Task: estimate the LDA result for a (010) slab of ordered Al0.25Ga0.75N [Cm] (d_slab = 7.9 Å).
Answer: IP 6.0 eV

Q: What does GGA-PBEsol give for a neutral Ag vacancy in CoAgAl2 [P4/mmm] (32-atom cell)?
A: The near-Fermi-level density of states (DOS, window half-width ≈ 0.4 eV) is 0.391 states/eV per atom, the spin polarization P close to the Fermi level is 7.79 %, the net spin magnetization integrated over the cell is 3.982 Bohr magnetons and the highest spin magnetic moment among all atomic sites is 0.536 Bohr magnetons.

Q: What does rev-vdW-DF2 give for a nanosheet of Mo2WS3Se3 [Cm] (thickness of 2 layers) (remark: doubtful)?
A: The IP is 4.6 eV.

Task: estimate the HSEsol result for a neutral Ga antisite on the Al site in Ga2AlAs3 [I-4m2] (54-site supercell).
Answer: calculated widest gap in the density of states around E_F 1.420 eV and calculated HOMO-LUMO gap 1.420 eV

Task: estimate the SCAN result for a neutral Cr vacancy (site 2 of 3) in Cr2S3 (chromium(III) sulfide) [R-3] (30-site supercell) (remark: doubtful: the moment doesn't fit the electron count, so bands are partly filled on this k-mesh).
Answer: net spin magnetization integrated over the cell 1.125 Bohr magnetons and highest spin magnetic moment among all atomic sites 2.753 Bohr magnetons

Task: estimate the GGA-PBE result for Sn substituting for Ga in InGaBi2 [P-4m2] (25% Sn).
Answer: near-Fermi-level density of states (DOS, window half-width ≈ 0.4 eV) 0.315 states/eV per atom

Task: estimate the r²SCAN result for the (100) surface of Ti4CN [I-4m2] (4.2 Å film) (remark: doubtful: it includes the strain energy of another functional's geometry).
Answer: surface energy 2.0 J/m²

Task: estimate the HSE06@PBE result for a neutral Zn self-interstitial in zincblende zinc sulfide [F-43m] (32-site supercell).
Answer: calculated widest gap in the density of states around E_F 2.297 eV and calculated HOMO-LUMO gap 1.059 eV
Experimentally, undoped ZnS (β, F-43m) has a band gap of 3.6 eV (0 K).

Q: What does GGA-PBEsol give for Al2In3BP3Sb3 [P31m]?
A: The ρ_calc is 4.777 g/cc, the average nearest-neighbour interatomic distance is 2.327 Å, the length of lattice vector a is 7.163 Å, the cell parameter along the c axis is 6.785 Å, the average distance from Al to its 4 nearest neighbors is 2.597 Å and the average distance from B to its 4 nearest neighbors is 2.212 Å.

Task: estimate the GGA-PBE result for ordered Mg0.5Cd0.5CuO2 [Pm] (remark: doubtful: the run may have ended in a false, metastable or unconverged electronic or spin state).
Answer: magnetic moment 0.0 Bohr magnetons per atom

Task: estimate the GGA-PBEsol result for a (10-10) slab of hcp aluminum (d_slab = 9.8 Å).
Answer: near-Fermi-level density of states (DOS, window half-width ≈ 0.2 eV) 0.457 states/eV per atom

Q: What does GGA-PBEsol give for a (010) slab of VGeSn [Fdd2] (d_slab = 6.7 Å) (remark: doubtful)?
A: The magnetic moment is 0.3 Bohr magnetons per atom.

Task: estimate the r²SCAN result for BiSbGa2Te6 [Pm] (remark: doubtful: it includes the strain energy of another functional's geometry).
Answer: enthalpy of formation -0.2 eV per atom

Q: What does HSE06@PBE give for a nanosheet of ordered WSe1.5S0.5 [Cm] (1 ML)?
A: The IP is 5.3 eV.

Task: estimate the GGA-PBE result for a (001) slab of tetragonal lanthanum niobate (d_slab = 11.7 Å).
Answer: average nearest-neighbour interatomic distance 1.964 Å, slab thickness d between the centres of the outermost atoms 10.58 Å and closest atom–atom distance 1.831 Å

Q: What does GGA-PBEsol give for a (010) slab of Ni3CoHf2Si4 [Cm] (d_slab = 7.4 Å) (remark: doubtful: the cells may differ in a second way, such as a distortion that only some of them made, so their differences needn't come from the stated change)?
A: The density of states at the Fermi energy is 0.710 states/eV per atom.